Simulation summary

[harmonic transition-state theory on RPBE//rev-vdW-DF2] the reaction Rh(chd)* + O* → Rh* + cyclo[CH(O)CHCH2CH2CHCH]* on Rh(100), chd: 1,3-cyclohexadiene (remark: the saddle is only one stage's, and another may be higher; a lower path, on which other bonds change too, may exist; the barrier may be too low, as DFT didn't follow the whole path; the barrier may be far too high, as the path may not begin at the reactant's lowest pose; DFT didn't follow the whole path): log10 of the forward rate coefficient in s⁻¹ per surface site at 200 °C, for unit coverages of the reactants = -3.0, log10 of the forward rate coefficient in s⁻¹ per surface site at 300 °C, for unit coverages of the reactants = -0.3, log10 of the forward rate coefficient in s⁻¹ per surface site at 400 °C, for unit coverages of the reactants = 1.5, log10 of the site-normalized backward rate constant in s⁻¹ at unit coverages, 300 °C = 6.4